Computed values

Formula  System  Functional  Remark  (+1/0) charge transition level above the VBM of amorphous InGa₃Zn₂O₈ [eV]
substitutional germanium (Ge_Ga) with additional hydrogen near the a-Al₂O₃/a-InGa₃Zn₂O₈ heterointerface  2.1 Å deep in a-InGa₃Zn₂O₈, measured from interface 1  HISS  one site in one model; a metastable level in HSE06; includes a wider rearrangement of the stack; the same calculation in HSE06 missed its lab check  2.70
an O vacancy with added N near the interface of amorphous HfO2 on amorphous InGa3Zn2O8  6.3 Å into the amorphous InGa3Zn2O8 from interface 1  TASK  one site in one model; the glass itself may hold the carrier; the same calculation in HSE06 missed its lab check  0.51